- MnFeP<sub>2</sub>S<sub>6</sub> (C2, no. 5), +0.75% uniaxial strain along [010]: rev-vdW-DF2 longest S–neighbour distance in the first coordination sphere 2.054 angstrom, ⟨ε<sub>⊥</sub>⟩ -0.158 %
- Ta4S3Se5 (Pm), +0.5% biaxial strain in the (001) plane: PBE+D3(BJ) longest S–neighbour distance in the first coordination sphere 2.484 angstrom, strain along the (001) plane normal -0.209 %
- AgHgAsS<sub>3</sub> (Cc, no. 9), -1.6% biaxial strain in the (010) plane: r2SCAN meta-GGA longest S–neighbour distance in the first coordination sphere 2.934 angstrom, strain along the (010) plane normal 1.277 %
- ReMo₃S₈ (Pmm2, orthorhombic), under biaxial strain of -2% in the (010) plane: PBE+D3(BJ) longest S–neighbour distance in the first coordination sphere 2.425 angstrom, strain along the (010) plane normal 0.886 %
- Pd2TeSeS2 (P21), at 6 GPa: rVV10 longest S–neighbour distance in the first coordination sphere 2.598 angstrom, change in cell volume -13.59 %
- K<sub>4</sub>CuCrS<sub>4</sub> (I222, no. 23), +2% biaxial strain in the (001) plane: GGA-PBEsol longest S–neighbour distance in the first coordination sphere 2.349 angstrom, strain along the (001) plane normal -1.842 %
- ordered Cd<sub>0.5</sub>Zn<sub>0.5</sub>S<sub>0.5</sub>Se<sub>0.5</sub> (Pmm2, no. 25): GGA-PBE longest S–neighbour distance in the first coordination sphere 2.567 angstrom
- SnPS<sub>3</sub> (P2<sub>1</sub>/c, no. 14), -0.75% biaxial strain in the (001) plane: GGA-PBE longest S–neighbour distance in the first coordination sphere 2.054 angstrom, strain along the (001) plane normal 0.806 %